Simulation summary

GW (G₀W₀@PBEsol) run on HfO2 (space group P42/nmc), at 8 GPa finished: calculated band gap Eg = 5.99 eV; vs experiment: HfO2 (phase not stated) at ambient pressure: band gap 5.68 eV